Compound, Symmetry, Functional, Remark, Enthalpy of formation [eV per atom]
NbTiGeC, #164, r²SCAN, -, -0.76
TiYLa2, #47, GGA-PBEsol, -, 0.20
Zr2AuAg, Cmmm, PET-OMat-S (machine-learned potential), -, -0.27
NiIn4, Pm-3m, HSE, doubtful: it includes the strain energy of another functional's geometry, -0.06
TaLaPO, #129, HSE, -, -2.06
LaAuAs, P3m1, r²SCAN, -, -1.12
Al3InNSb3, #160, DFT-LDA, -, -0.11
PbHg3S3Te, #31, HSE, -, -0.27